| formula | space group | case | method | remark | result |
|---|---|---|---|---|---|
| VGaO3 | P-1 | - | r2SCAN+U | - | magnetic moment 0.00 μB/atom |
| MgCu4Sn | F-43m | - | r²SCAN | - | magnetic moment 0.00 μB/atom |
| Ti2CN | R-3m | - | r²SCAN | - | ρ 5.16 g/cm³; ΔE vs. competing phases 8 meV per atom; cohesive energy (E_coh) 6.94 eV/atom; Fermi-level density of states 0.33 per eV per atom |
| InTh5As4 | Cmcm | - | r²SCAN | - | V/N 27.9 A^3/atom |
| Ti2LaNaO6 | C2/m | - | r²SCAN | - | ΔH_f -3.34 eV/atom |
| BiCa2SbO6 (1 1 2) | P2_1/c | - | G0W0 from r2SCAN, with the vacuum from r2SCAN | - | G0W0 ionization potential of the most stable surface 6.37 eV; G0W0 electron affinity 2.32 eV |
| CrZnO4 | Cmcm | - | r2SCAN+rVV10 | - | G 45 GPa; Young's modulus of elasticity 115 GPa |
| BaRu2Al9 | P6/mmm | - | r²SCAN | - | ΔH_f -0.47 eV/atom |
| Sr7Nb2O12 | P2/c | (100) surface | r²SCAN | on (100), next to O and Sr | r2SCAN activation energy for H2 dissociation from the gas phase 0.18 eV; r²SCAN barrier height ΔE‡ for dissociating adsorbed H2 0.29 eV; H2 dissociation TS energy (r2SCAN) 0.18 eV; dissociative chemisorption energy of H2 with fragments on neighbouring sites at the r²SCAN level 0.05 eV |
| GaScAc2O6 | P2_1/c | - | r²SCAN | - | magnetic moment 0.00 μB/atom |
| PtTe8 | C2/m | - | r2SCAN+rVV10 | - | ΔH_f -0.11 eV/atom |
| Zr2Fe3Pd | R-3m | (02-21) surface | r²SCAN | - | E_surf 2.08 J m-2 |
| TiDy10Si9O34 | Cm | - | r²SCAN | - | ρ 5.70 g/cm³; ΔE vs. competing phases 43 meV per atom |
| chalcopyrite ZnSiAs2 | I-42d | - | DD-RSH-CAM with spin-orbit coupling | - | computed E_g^dir − E_g (DD-RSH-CAM) 0.00 eV |
| PbTlZr12C6Te4 | P-6 | - | r²SCAN | - | V/N 18.4 A^3/atom |
| Zr2Sc3KS6 | R-3m | - | r²SCAN | - | V/N 19.5 A^3/atom |